BiSbSe₃ (Pnma, #62) by HSE06+D3 => calculated Eg 1.18 eV